DFT results

Within DFT-PBEsol, manganese substituting for cobalt in CoNi3Al4 (R-3m) (on 1 of 4 sublattice sites) is found to have a density of states within about 0.4 eV of the Fermi level of 0.546 states/eV per atom.